Simulation summary

rutile SnO2, substitutional Tc impurity at the Sn site, charge 0, spin 3/2, about D2h symmetry, nucleus: Tc with 6 O at 2.02 to 2.03 Å, part of the defect and with the most spin by DD-PBE0 on HSE06 geometries (remark: transition-metal guests' couplings missed their lab check; the orbital term is left out, and may be large) -> a_iso for technetium-99 -344 MHz, ⁹⁹Tc dipolar hyperfine constant b (A∥ = a + 2b) -5.80 MHz